First-principles data

At the r²SCAN level, the (110) surface plane of MgO₆PdTe (P4₂nm, no. 102) shows a surface formation energy of 1.3 J/m^2.
At the HSEsol level, Na2Mg3Zn3Be4Sc2Se14 (Pm) shows a formation energy per atom of -1.2 eV per atom.
According to r²SCAN, B₆Nb₂Ti (P6/mmm, no. 191) has a modulus of rigidity (G) of 236 GPa and an elastic modulus of 554 GPa.
At the r²SCAN level, the (021) surface plane of N₄WY₂ (Pnma, no. 62) shows a surface formation energy of 1.7 J/m^2.
At the r²SCAN level, Ge₂Li₂O₉Ti₂ (P3̄c1, no. 165) shows a ρ of 4.48 g/cm^3, a decomposition energy ΔEd (compound minus competing phases) of 75 meV atom⁻¹ and a cohesive energy of the solid of 5.53 eV per atom.
According to r²SCAN+U, BCo₇Cs₁₆FLi₁₆O₃₁ (P1, no. 1) has a formation energy per atom of -1.7 eV per atom.
At the r²SCAN+U level, spinel zinc chromite shows a modulus of rigidity (G) of 79 GPa and an elastic modulus of 209 GPa.
At the a hydrogen-like model (on r²SCAN's band mass) level, Be replacing Al (Be(Al)) in Al₂CuN₄V (Pmn2₁, no. 31) (remark: a hydrogen-like estimate) shows a defect acceptor level above the valence band edge of 0.12 eV and an energy separation between the deepest defect level and the nearest band edge of 0.12 eV.
According to r²SCAN, Ba₂CeO₆Ru (Fm3̄m, no. 225) has a maximum atomic magnetic moment μ_max of 1.15 μB, a volume magnetization μ0M of 0.00 T and a lowest energy among non-FM spin configurations, referenced to FM of -9 meV per magnetic atom.
According to r²SCAN+rVV10, As₃₅Ga₁₈In₁₇MnS (Pm, no. 6) has an atomic volume of 25 Å³ per atom.
According to HSE06, BeS₃Zn₂ (Cmc2₁, no. 36) has a net spin moment of 0.0 μB per atom.
According to r²SCAN+rVV10, AuBr₁₂Na₃Te₂ (P1̄, no. 2) has a modulus of rigidity (G) of 7 GPa and an elastic modulus of 17 GPa.
At the r²SCAN+U+rVV10 level, MoO₇Si₂ (P2/c, no. 13) shows an atomic volume of 12 Å³ per atom.
At the HSE06 level, spessartine garnet Al₂Mn₃O₁₂Si₃ shows a maximum atomic magnetic moment μ_max of 4.36 μB, a volume magnetization μ0M of 0.00 T and a lowest energy among non-FM spin configurations, referenced to FM of -5 meV per magnetic atom.
At the r²SCAN level, BC₇K (P6/mmm, no. 191) shows a modulus of rigidity (G) of 63 GPa and an elastic modulus of 156 GPa.
At the HSE06 level, K12Zn5GeS12 (P1) shows a calculated band-gap energy (incl. SOC) of 2.54 eV, a ρ of 2.55 g/cm^3 and a decomposition energy ΔEd (compound minus competing phases) of 55 meV atom⁻¹.
According to r²SCAN+rVV10, Cs2NaAlAs2 (Ibam) has a net spin moment of 0.0 μB per atom.
According to DD-r²SCANH with spin-orbit coupling, CdMgP₂S₆ (C2, no. 5) has a DD-r²SCANH Eg(min. direct) − Eg(fundamental) of 0.33 eV.
At the r²SCAN+rVV10 level, GeSb2Te4 (R3m) shows a net spin moment of 0.0 μB per atom.
According to r²SCAN, CsIr₃La₃Si₁₀ (Pmmn, no. 59) has an atomic volume of 20 Å³ per atom.
According to DD-r²SCANH with spin-orbit coupling, AsTeS2 (P1) has a DD-r²SCANH Eg(min. direct) − Eg(fundamental) of 0.11 eV.
According to the study of doping limits (r²SCAN, against HSE06's band edges), cubic strontium titanate has a p-type doping limit above the VBM of 1.09 eV.
According to r²SCAN, the (021) surface of TaWMoAl (Pmmm) has a surface formation energy of 3.0 J/m^2.
At the r²SCAN level, AsCaCdHO₅ (Pnnm, no. 58) shows a ρ of 3.79 g/cm^3, a decomposition energy ΔEd (compound minus competing phases) of 32 meV atom⁻¹ and a cohesive energy of the solid of 4.36 eV per atom.